Simulation summary

| formula | space group | theory | mean interatomic distance between rhenium and its 6 nearest neighbouring atoms [Å] |
|---|---|---|---|
| Re₃S₄SeTe | Cm | r2SCAN+D3(BJ) | 2.468 |